tetragonal Zr5Co [P4/mmm], applied [100]–[001] shear of +1.5%; DFT (r2SCAN); lowest optical-branch frequency at the BZ center (negative for an imaginary mode) 56.89 cm⁻¹
tetragonal SrAg2Ga2 [I4/mmm]; revTPSS; formation energy from the elements -0.30 eV atom⁻¹